First-principles data

Q: What does r²SCAN give for TaPt4Al5 [P4/mmm]?
A: The formation energy from the elements is -0.86 eV atom⁻¹.

Q: What does MACE-MPA-0 (machine-learned potential) give for the Nb-Pt-Co compound Nb2PtCo3 [No. 166] (remark: without LO-TO splitting)?
A: The ω_max(Γ) is 293 cm^-1.

Task: estimate the HSE06 result for cesium tribromide [No. 166].
Answer: unit-cell parameter a 5.999 Å, c-axis lattice parameter 23.10 Å, density 2.578 g/cc and nearest-neighbor distance averaged over all atoms 2.829 Å

Task: estimate the HSE06 result for the Ca-Ce-Ir compound Ca2CeIr [No. 63].
Answer: net magnetic moment μ 0.26 μB/atom

Task: estimate the r²SCAN result for the Zr-Ir-Ni-Sn compound ZrIrNiSn [No. 160] (+2.4% uniaxial strain along [11-20]).
Answer: N(E) within ~0.2 eV of EF 0.741 states/eV per atom, average Fermi velocity 3.162 10⁵ m/s, energy relative to the unstrained structure 2.068 meV atom⁻¹ and uniaxial stress σ (positive in tension) 1.936 GPa

Q: What does PBEsol0 give for the mercury aluminum selenide Hg3Al2Se6 [No. 146]?
A: The calculated Eg (direct) is 1.975 eV.

Q: What does HSE06 give for the Hf-Zr-Ru-Ir compound Hf3Zr3Ru4Ir2 [No. 123]?
A: The formation energy from the elements is -0.94 eV atom⁻¹.

Task: estimate the r²SCAN+D3(BJ) result for the platinum niobium selenide PtNb2Se6 [No. 12] (+0.8% biaxial strain in the (010) plane).
Answer: volume 22.3 Å³/atom